First-principles data

formula & case & method & remark & energy of the transition state less that on the clean surface, both relative to the gas [eV] \\
\hline
the reaction Mo(PhEt)* → Mo* + PhEt* on Mo(110) precovered with 8.0 O per nm² & 1.12 nm² cell, PhEt: ethylbenzene & RPBE//rev-vdW-DF2 & the clean surface was searched harder than the layer; only an estimate, as no saddle converged; it binds differently on the clean surface & 1.54 \\
reaction N2H4* → 2 NH2* on Ru(0001) precovered with 0.6 cymene per nm² & 1.59 nm² cell, cymene: p-cymene & optB88-vdW//rev-vdW-DF2 & the same calculation in rev-vdW-DF2 missed its lab check on clean surfaces' barriers; the clean surface's cell may differ in width & 0.24 \\
reaction RhCp(CO)2* → Rh(CO)2* + (Cp)* on Rh(111) precovered with 5.7 NH per nm² & slab area 1.57 × 10⁻¹⁴ cm² per cell & optB88-vdW//rev-vdW-DF2 & the same calculation in rev-vdW-DF2 missed its lab check on clean surfaces' barriers; the barrier may be too high, as the path starts above the reactants' lowest state; DFT didn't follow the whole path; the clean surface's value is doubtful; it binds differently on the clean surface & 1.25 \\